Simulation summary

DFT (PBEsol) run on Pt2Cu5Ge in No. 55, neutral vacant Ge site, 32-atom cell finished: average DOS within approximately ±0.4 eV of the Fermi level = 0.304 states/eV per atom